DFT results

Compound; System; Theory; Remark; Result
Mo((CH3)3CN)2(N(CH3)2)2 adsorbed on Mo(110); -; rev-vdW-DF2; -; "vibrational zero-point energy change accompanying adsorption -0.04 eV; q_ads (Bader) -1.57 e; adsorption-induced work function shift Δφ for a surface area of 1.75 nm² per adsorbate -1.29 eV; highest harmonic vibrational frequency of the adsorbate 3067 cm-1"
SiHI3 on the Si-terminated (111) surface of NiSi2; -; rev-vdW-DF2; -; "vibrational zero-point energy change accompanying adsorption 0.01 eV; q_ads (Bader) -0.01 e; adsorption-induced work function shift Δφ for a surface area of 1.15 nm² per adsorbate -0.25 eV; highest harmonic vibrational frequency of the adsorbate 2175 cm-1"
SiI2 on the Si-terminated (111) surface of CoSi2; -; rev-vdW-DF2; -; "vibrational zero-point energy change accompanying adsorption 0.04 eV; q_ads (Bader) 0.01 e; adsorption-induced work function shift Δφ for a surface area of 1.12 nm² per adsorbate -0.09 eV; highest harmonic vibrational frequency of the adsorbate 404 cm-1"
SiH3CH3 bound to the Si-terminated (210) face of HfSi (unit cell with b < c < a); -; rev-vdW-DF2; -; "vibrational zero-point energy change accompanying adsorption 0.01 eV; q_ads (Bader) -0.55 e; adsorption-induced work function shift Δφ for a surface area of 1.07 nm² per adsorbate 0.02 eV; highest harmonic vibrational frequency of the adsorbate 3014 cm-1"
cyclo[CH(SiH3)CHCHCHCH] adsorbed on Si/Ti-terminated C54-TiSi2(131) (axes a < b < c); -; rev-vdW-DF2; -; "vibrational zero-point energy change accompanying adsorption -0.05 eV; q_ads (Bader) -1.56 e; adsorption-induced work function shift Δφ for a surface area of 1.11 nm² per adsorbate -0.22 eV; highest harmonic vibrational frequency of the adsorbate 3109 cm-1"
Ru(EtCp)2 adsorbed on Ru(0001); -; rev-vdW-DF2; -; "vibrational zero-point energy change accompanying adsorption -0.08 eV; q_ads (Bader) 0.02 e; adsorption-induced work function shift Δφ for a surface area of 1.59 nm² per adsorbate -1.31 eV; highest harmonic vibrational frequency of the adsorbate 3149 cm-1"
Si3H8 on the Si-terminated (10-12) surface of NbSi2; -; rev-vdW-DF2; some starts fell apart, so it may be short-lived; "vibrational zero-point energy change accompanying adsorption -0.07 eV; q_ads (Bader) -0.92 e; adsorption-induced work function shift Δφ for a surface area of 1.53 nm² per adsorbate -0.23 eV; highest harmonic vibrational frequency of the adsorbate 2100 cm-1"
SiCl3OC(CH3)(CHC(CH3)(O))* on mixed Co/Si-terminated CoSi(100); -; rev-vdW-DF2; a lower, chelated state may have been missed; "vibrational zero-point energy change accompanying adsorption -0.04 eV; q_ads (Bader) -0.81 e; adsorption-induced work function shift Δφ for a surface area of 1.56 nm² per adsorbate -0.50 eV; highest harmonic vibrational frequency of the adsorbate 3065 cm-1"
SiHBr3 adsorbed on Si-terminated TaSi2(10-12); -; rev-vdW-DF2; -; "vibrational zero-point energy change accompanying adsorption 0.02 eV; q_ads (Bader) -0.03 e; adsorption-induced work function shift Δφ for a surface area of 1.53 nm² per adsorbate -0.25 eV; highest harmonic vibrational frequency of the adsorbate 2211 cm-1"
SiH3CH3 adsorbed on Cu(111); -; rev-vdW-DF2; -; "vibrational zero-point energy change accompanying adsorption -0.03 eV; q_ads (Bader) -0.01 e; adsorption-induced work function shift Δφ for a surface area of 0.9 nm² per adsorbate -0.59 eV; highest harmonic vibrational frequency of the adsorbate 3025 cm-1"
dmbd adsorbed on Al-terminated RuAl(100); dmbd: 2,3-dimethylbutadiene; rev-vdW-DF2; -; "vibrational zero-point energy change accompanying adsorption -0.02 eV; q_ads (Bader) -1.54 e; adsorption-induced work function shift Δφ for a surface area of 1.07 nm² per adsorbate 0.10 eV; highest harmonic vibrational frequency of the adsorbate 2998 cm-1"
Al(CH3CH(CH2)CH3)2Br adsorbed on Al-terminated Al3Ti(110); -; rev-vdW-DF2; some starts fell apart, so it may be short-lived; "vibrational zero-point energy change accompanying adsorption 0 eV; q_ads (Bader) -0.93 e; adsorption-induced work function shift Δφ for a surface area of 1.87 nm² per adsorbate -0.09 eV; highest harmonic vibrational frequency of the adsorbate 3001 cm-1"
SiI3CH3 on the Si-terminated (110) surface of Mo3Si; -; rev-vdW-DF2; -; "vibrational zero-point energy change accompanying adsorption 0 eV; q_ads (Bader) -0.56 e; adsorption-induced work function shift Δφ for a surface area of 1.35 nm² per adsorbate -0.18 eV; highest harmonic vibrational frequency of the adsorbate 3034 cm-1"
AlHCl2 adsorbed on Ni(111); -; rev-vdW-DF2; some starts fell apart, so it may be short-lived; "vibrational zero-point energy change accompanying adsorption 0.01 eV; q_ads (Bader) 0.13 e; adsorption-induced work function shift Δφ for a surface area of 0.85 nm² per adsorbate 0.12 eV; highest harmonic vibrational frequency of the adsorbate 1884 cm-1"
SiHI3 adsorbed at the Ru/Si-terminated (110) face of CsCl-type RuSi; -; rev-vdW-DF2; -; "vibrational zero-point energy change accompanying adsorption 0 eV; q_ads (Bader) 0.11 e; adsorption-induced work function shift Δφ for a surface area of 0.97 nm² per adsorbate -1.02 eV; highest harmonic vibrational frequency of the adsorbate 2139 cm-1"
AlCp adsorbed on Al/Ni-terminated NiAl(110); -; rev-vdW-DF2; -; "vibrational zero-point energy change accompanying adsorption 0.04 eV; q_ads (Bader) 0.81 e; adsorption-induced work function shift Δφ for a surface area of 0.94 nm² per adsorbate -0.92 eV; highest harmonic vibrational frequency of the adsorbate 3156 cm-1"
CH3CCH adsorbed on the Al/Co-terminated CoAl(110) surface; -; rev-vdW-DF2; -; "vibrational zero-point energy change accompanying adsorption 0.06 eV; q_ads (Bader) -1.24 e; adsorption-induced work function shift Δφ for a surface area of 0.91 nm² per adsorbate -0.59 eV; highest harmonic vibrational frequency of the adsorbate 2993 cm-1"
AlClI2 adsorbed on the Al/Rh-terminated RhAl(110) surface; -; rev-vdW-DF2; "a pose with a barely broken bond is lower; some starts fell apart, so it may be short-lived"; "vibrational zero-point energy change accompanying adsorption 0.01 eV; q_ads (Bader) 0.21 e; adsorption-induced work function shift Δφ for a surface area of 1.01 nm² per adsorbate 0.14 eV; highest harmonic vibrational frequency of the adsorbate 485 cm-1"
CpH adsorbed on N-terminated ε-TaN(10-11); -; rev-vdW-DF2; -; "vibrational zero-point energy change accompanying adsorption -0.01 eV; q_ads (Bader) -1.26 e; adsorption-induced work function shift Δφ for a surface area of 1.12 nm² per adsorbate -0.16 eV; highest harmonic vibrational frequency of the adsorbate 3019 cm-1"
Ni(iPr-amd)2 adsorbed on Ni/Si-terminated NiSi(111); iPr-amd: N,N'-diisopropylacetamidinate; rev-vdW-DF2; -; "vibrational zero-point energy change accompanying adsorption 0.01 eV; q_ads (Bader) -1.38 e; adsorption-induced work function shift Δφ for a surface area of 1.54 nm² per adsorbate -1.35 eV; highest harmonic vibrational frequency of the adsorbate 3050 cm-1"
AlCl3 on the Al-terminated (110) surface of Al3Ta; -; rev-vdW-DF2; -; "vibrational zero-point energy change accompanying adsorption 0.01 eV; q_ads (Bader) -1.00 e; adsorption-induced work function shift Δφ for a surface area of 1.4 nm² per adsorbate 0.56 eV; highest harmonic vibrational frequency of the adsorbate 449 cm-1"
HMe-amd adsorbed on Al/Ir-terminated IrAl(110); HMe-amd: N,N'-dimethylacetamidine; rev-vdW-DF2; -; "vibrational zero-point energy change accompanying adsorption 0.06 eV; q_ads (Bader) -0.89 e; adsorption-induced work function shift Δφ for a surface area of 1.02 nm² per adsorbate -1.25 eV; highest harmonic vibrational frequency of the adsorbate 3289 cm-1"
Rh(acac)(CO)2 adsorbed on Rh(211); acac: acetylacetonate; rev-vdW-DF2; some starts fell apart, so it may be short-lived; "vibrational zero-point energy change accompanying adsorption -0.1 eV; q_ads (Bader) -0.62 e; adsorption-induced work function shift Δφ for a surface area of 1.78 nm² per adsorbate 0.03 eV; highest harmonic vibrational frequency of the adsorbate 3056 cm-1"
SiI2 adsorbate on the silicon-terminated (112) face of tetragonal-phase WSi2; -; rev-vdW-DF2; "a pose with a barely broken bond is lower; some starts fell apart, so it may be short-lived"; "vibrational zero-point energy change accompanying adsorption 0.04 eV; q_ads (Bader) -0.11 e; adsorption-induced work function shift Δφ for a surface area of 1.24 nm² per adsorbate 0.21 eV; highest harmonic vibrational frequency of the adsorbate 399 cm-1"